First-principles data

Ti4CuBi2 [I4/mcm, tetragonal] by PBEsol => density of states within about 0.4 eV of the Fermi level 1.235 states/eV per atom
Ni9HfTi8 [P31m, trigonal] by OFR2 => density of states within about 0.4 eV of the Fermi level 1.146 states/eV per atom
CuO [I4/m] by r2SCAN => density of states within about 0.4 eV of the Fermi level 0.539 states/eV per atom
Sc4PAsBi2 [P2/m] by r2SCAN+SOC => density of states within about 0.4 eV of the Fermi level 0.293 states/eV per atom
CuCoCr4S8 [F-43m, cubic], Vac_Cr^0, 28-atom host supercell by r2SCAN => density of states within about 0.4 eV of the Fermi level 0.344 states/eV per atom, spin polarisation near the Fermi level 69.85 %, net spin moment of the cell 22 μB, largest spin moment on one atom 2.873 μB
CuGePS [R3m, rhombohedral], Sn_Ge, substituted fraction x = 1/13 by N12 => density of states within about 0.4 eV of the Fermi level 0.096 states/eV per atom
Ag6InSn [P-6m2, hexagonal], Sn_Ag^0 (site 1 of 2), 24-atom host supercell by r2SCAN (remark: doubtful) => density of states within about 0.4 eV of the Fermi level 0.286 states/eV per atom
Ba6Pt2Au [P-31m, trigonal] by BEEF-vdW => density of states within about 0.4 eV of the Fermi level 0.726 states/eV per atom
Ir7NiSnGe3 [Cm, monoclinic] by HSEsol => density of states within about 0.4 eV of the Fermi level 0.398 states/eV per atom
CaRh6As4 [P-6m2, hexagonal], Ge_As (9-fold site), substituted fraction x = 1/12 by MS0 => density of states within about 0.4 eV of the Fermi level 0.444 states/eV per atom
W3GaAl3Ge2 [C2, monoclinic] by HSE06 => density of states within about 0.4 eV of the Fermi level 0.253 states/eV per atom
Sc4CoPd2Zn [R-3m, rhombohedral], Vac_Sc^0 (next to 3 Co, 4 Pd, 6 Sc and 1 Zn), 32-atom host supercell by PBEsol => density of states within about 0.4 eV of the Fermi level 0.647 states/eV per atom
Sc4SeS3 [Pm-3m], Ti substituting for Sc (next to 6 S), 1 in 16 by HSE06 => density of states within about 0.4 eV of the Fermi level 0.439 states/eV per atom
Zr3Ti2N5 [I4/mmm, tetragonal] by r2SCAN => density of states within about 0.4 eV of the Fermi level 0.405 states/eV per atom
Sr2RhZn [R3m, rhombohedral] by r2SCAN => density of states within about 0.4 eV of the Fermi level 0.581 states/eV per atom
Co5Ge3 [P63/mcm, hexagonal], Zn_Ge, substituted fraction x = 1/12 by HISS (remark: doubtful: the run may have ended in a false, metastable or unconverged electronic or spin state) => density of states within about 0.4 eV of the Fermi level 0.124 states/eV per atom, spin polarisation near the Fermi level 35.14 %, net spin moment of the cell 28 μB, largest spin moment on one atom 1.658 μB
LaCeCoNiN [Imma, orthorhombic] by r2SCAN => density of states within about 0.4 eV of the Fermi level 0.985 states/eV per atom, spin polarisation near the Fermi level 29.55 %, largest spin moment on one atom 1.213 μB
La3RhAl3Sn2 [P31m], Sb substituting for Sn, 1 in 6 by SOGGA => density of states within about 0.4 eV of the Fermi level 0.498 states/eV per atom
Heusler MnCo2Si [Fm-3m], In substituting for Co, 25% In by r2SCAN => density of states within about 0.4 eV of the Fermi level 0.468 states/eV per atom, spin polarisation near the Fermi level 2.78 %, net spin moment of the cell 9.627 μB, largest spin moment on one atom 3.760 μB
Ga2AlN2P [P63mc] by MVS => density of states within about 0.4 eV of the Fermi level 0.032 states/eV per atom
TiV5Pd2 [P-4m2, tetragonal], Mo_Ti, substituted fraction x = 1/4 by PBEsol => density of states within about 0.4 eV of the Fermi level 1.256 states/eV per atom
Ru7Ir5 [P3m1, trigonal], Ni_Ru (site 3 of 7), 4.76% Ni doping by r2SCAN+SOC => density of states within about 0.4 eV of the Fermi level 0.877 states/eV per atom
TlSe-type InGaSe2 by PBEsol => density of states within about 0.4 eV of the Fermi level 0.126 states/eV per atom
NbMo2Se2Te4 [P3m1, trigonal] by r2SCAN+rVV10 => density of states within about 0.4 eV of the Fermi level 0.491 states/eV per atom